{"compound": "orthorhombic Gd2Co2Si5Ge", "space_group": "Amm2, no. 38", "method": "HSE03", "average DOS within approximately ±0.2 eV of the Fermi level [states/eV per atom]": 0.238, "spin polarization ratio near the Fermi energy [%]": 0.45, "max. atomic spin moment m_s [μB]": 7.078}
{"compound": "tetragonal CsZn4BiAs2", "space_group": "P4/mmm, no. 123", "system": "under an applied pressure of 2 GPa", "method": "optB88-vdW", "average DOS within approximately ±0.2 eV of the Fermi level [states/eV per atom]": 0.154}
{"compound": "hexagonal TaRhCo", "space_group": "P63/mmc, no. 194", "system": "(0001) biaxial strain, ε = -1.5%", "method": "PBEsol+SOC", "average DOS within approximately ±0.2 eV of the Fermi level [states/eV per atom]": 0.866}
{"compound": "cubic VAl3", "space_group": "Pm-3m, no. 221", "system": "under an applied pressure of 12 GPa", "method": "GW (G0W0 from PBEsol)", "average DOS within approximately ±0.2 eV of the Fermi level [states/eV per atom]": 0.708, "average electron speed at the Fermi level [10⁵ m/s]": 4.142}
{"compound": "tetragonal Ti3Au", "space_group": "P4/mmm, no. 123", "system": "(001) biaxial strain, ε = -1%", "method": "HSE12s", "average DOS within approximately ±0.2 eV of the Fermi level [states/eV per atom]": 0.609, "average electron speed at the Fermi level [10⁵ m/s]": 2.778, "energy difference ΔE with respect to the unstrained lattice [meV per atom]": 2.402, "average in-plane normal stress (+ tensile, − compressive) [GPa]": -2.247}
{"compound": "tetragonal SrPd2As2", "space_group": "I4/mmm, no. 139", "method": "PBEsol", "average DOS within approximately ±0.2 eV of the Fermi level [states/eV per atom]": 0.382, "G_VRH [GPa]": 37.50, "E_Hill [GPa]": 99.07, "elastic stiffness c11 [GPa]": 155.7, "elastic stiffness c12 [GPa]": 40.53, "elastic stiffness c13 [GPa]": 74.50}
{"compound": "orthorhombic Ta5Pt3", "space_group": "Cmmm, no. 65", "method": "PBEsol", "average DOS within approximately ±0.2 eV of the Fermi level [states/eV per atom]": 0.771, "G_VRH [GPa]": 67.07, "E_Hill [GPa]": 184.7, "Poisson's ratio (Voigt–Reuss–Hill average)": 0.377, "longitudinal sound velocity v_l (polycrystalline) [km s⁻¹]": 4.247, "polycrystalline transverse sound velocity [km s⁻¹]": 1.889}
{"compound": "tetragonal MgPt5P", "space_group": "P4/mmm, no. 123", "method": "PBEsol", "average DOS within approximately ±0.2 eV of the Fermi level [states/eV per atom]": 0.429}
{"compound": "trigonal MnNiPdSe6", "space_group": "P312, no. 149", "method": "PBEsol", "remark": "not the ground state", "average DOS within approximately ±0.2 eV of the Fermi level [states/eV per atom]": 0.375, "spin polarization ratio near the Fermi energy [%]": 12.71, "max. atomic spin moment m_s [μB]": 3.262}
{"compound": "hexagonal VCoGe", "space_group": "P63/mmc, no. 194", "system": "(0001) biaxial strain, ε = -1.6%", "method": "rSCAN", "remark": "doubtful: the average over energy may be far from the value at the Fermi level itself, and can even change the other way", "average DOS within approximately ±0.2 eV of the Fermi level [states/eV per atom]": 0.966}
{"compound": "rhombohedral AuNiO2", "space_group": "R-3m, no. 166", "method": "r2SCAN", "average DOS within approximately ±0.2 eV of the Fermi level [states/eV per atom]": 0.447, "average electron speed at the Fermi level [10⁵ m/s]": 3.063, "spin polarization ratio near the Fermi energy [%]": 75.33, "max. atomic spin moment m_s [μB]": 1.148}
{"compound": "monoclinic Sn2NbTe6", "space_group": "C2/m, no. 12", "method": "optB86b-vdW", "average DOS within approximately ±0.2 eV of the Fermi level [states/eV per atom]": 0.593}